Within r2SCAN meta-GGA, Ag3Sn [Pmmn] (D0a structure, axes b < c < a, in tension along [100], other stresses relaxed) is found to have a transverse strain (perpendicular to the load and to [010], at 1% tensile strain) of -0.4 %, a transverse strain (perpendicular to the load and to [010], at 2.5% tensile strain) of -1.0 %, a transverse strain (perpendicular to the load and to [010], at 5% tensile strain) of -2.3 %, a transverse strain (perpendicular to the load and to [010], at 7.5% tensile strain) of -3.8 %, a transverse strain (perpendicular to the load and to [010], at 8.8% tensile strain) of -4.3 % and a transverse strain (perpendicular to the load and to [010], at 9.3% tensile strain) of -4.6 %.
Within r2SCAN+rVV10, antimony telluride [R-3m, rhombohedral] (tetradymite structure, in tension along [10-10], other stresses relaxed) (remark: past the first instability in r2SCAN+rVV10) is found to have a transverse strain (along [-12-10], at 20% tensile strain) of -3.8 %, a transverse strain (along [-12-10], at 22.5% tensile strain) of -3.9 %, a transverse strain (along [-12-10], at 23.5% tensile strain) of -4.0 %, a transverse strain (along [-12-10], at 25% tensile strain) of -4.1 % and a transverse strain (along [-12-10], at 27.5% tensile strain) of -4.2 %.
Within r2SCAN meta-GGA, an ordered alloy formed by replacing 1 out of every 16 Ru atoms with Cd in ruthenium [P63/mmc, hexagonal] (neutral Ru15Cd cell of symmetry P-6m2, in tension along [0001], other stresses relaxed) (remark: run without spin, though a magnetic state lies lower at the highest stress) is found to have a transverse strain (along [2-1-10], at 1% tensile strain) of -0.2 %, a transverse strain (along [2-1-10], at 2.5% tensile strain) of -0.6 %, a transverse strain (along [2-1-10], at 5% tensile strain) of -1.1 %, a transverse strain (along [2-1-10], at 7.5% tensile strain) of -1.5 %, a transverse strain (along [2-1-10], at 10% tensile strain) of -2.0 % and a transverse strain (along [2-1-10], at 12.5% tensile strain) of -2.4 %.
Within r2SCAN meta-GGA, WC [P-6m2] (WC-type structure, under a constant hydrostatic pressure of 4 GPa, in tension along [0001], other stresses relaxed, stress and strain counted from the hydrostatic state) (remark: past the first instability in r2SCAN) is found to have a transverse strain (along [2-1-10], at 15% tensile strain) of -2.2 %, a transverse strain (along [2-1-10], at 17.5% tensile strain) of -2.5 %, a transverse strain (along [2-1-10], at 20% tensile strain) of -2.8 %, a transverse strain (along [2-1-10], at 22.5% tensile strain) of -3.2 %, a transverse strain (along [2-1-10], at 25% tensile strain) of -3.7 % and a transverse strain (along [2-1-10], at 27.5% tensile strain) of -4.1 %.